PBE gives an In atom occupying a Cu lattice site in BaLaCuBO₅ (space group #100) (substituted fraction x = 1/4) (remark: doubtful: it includes the strain energy of another functional's geometry) a substitution energy of -1.01 eV.
PBE+D3(BJ) gives a P atom occupying a S lattice site (next to 3 W) in WNbS₂Se₂ (space group #156) (substituted fraction x = 1/8) a substitution energy of 1.76 eV.
r2SCAN predicts that a Pt atom occupying a Na lattice site in sodium sulfate-V (substituted fraction x = 1/8) (remark: doubtful) has a substitution energy of 6.27 eV.
r²SCAN+D4 predicts that In substituting for Zn in a sheet of ZnGa2S4 (1 in 4) (remark: doubtful: it includes the strain energy of another functional's geometry) has a substitution energy of 0.93 eV.
PET-MAD-S 1.6 (machine-learned potential) predicts that an Ag atom occupying a Mg lattice site in Li₇Mg (space group #187) (substituted fraction x = 1/6) has a substitution energy of -0.35 eV.
LDA gives a P atom occupying a Se lattice site (site 1 of 3) in Hf₂ZrSe₆ (space group #164) (substituted fraction x = 1/24) (remark: doubtful: it includes the strain energy of another functional's geometry) a substitution energy of 1.66 eV.
LDA predicts that a Mo atom occupying a Nb lattice site in Zr₂NbC₂N (space group #164) (substituted fraction x = 1/4) (remark: doubtful: it includes the strain energy of another functional's geometry) has a substitution energy of 1.26 eV.
PET-OMat-S (machine-learned potential) gives a Rh atom occupying a Pt lattice site (next to 6 Te) in PtSeTe (space group #164) (substituted fraction x = 1/8) a substitution energy of -0.04 eV.
rev-vdW-DF2 gives In substituting for Al in CuAlSe2 (space group Amm2) (1 in 9) a substitution energy of 0.57 eV.
PBE gives Pb substituting for In in InAlAsSb (space group P3m1) (1 in 9) (remark: doubtful: it includes the strain energy of another functional's geometry) a substitution energy of 0.90 eV.
SevenNet-0 (machine-learned potential) predicts that an Al atom occupying a Si lattice site (next to 3 Co, 1 Ni and 1 Si) in HfCoNiSi₂ (space group #12) (substituted fraction x = 1/12) has a substitution energy of 0.88 eV.
r²SCAN+D3(BJ) gives an I atom occupying a Se lattice site (site 1 of 3) in Mo₂SSe₃ (space group #156) (substituted fraction x = 1/12) a substitution energy of 1.70 eV.